Compound & Symmetry & Case & Functional & Remark & Formation energy [eV] \\
\hline
zinc-blende GaSb & F-43m & neutral Ga vacancy, 32-atom cell, Sb-rich & PW91 & doubtful: it includes the strain energy of another functional's geometry & 1.29 \\
titanium monosilicide (TiSi) & Cmmm, no. 65 & neutral silicon-on-titanium antisite (Si$_\text{Ti}$), 32-atom cell, Si-rich & MACE-MPA-0 (machine-learned potential) & - & 0.27 \\
AuCuSn$_{2}$ & R3, no. 146 & neutral copper vacancy (V$_\text{Cu}$) (site 1 of 3), 24-atom cell, from the pure elements & revPBE & doubtful: it includes the strain energy of another functional's geometry & 0.08 \\
In$_{6}$As$_{5}$Sb & Pm, no. 6 & neutral indium vacancy (V$_\text{In}$) (site 3 of 6), 24-atom cell, from the pure elements & r²SCAN & doubtful & 3.69 \\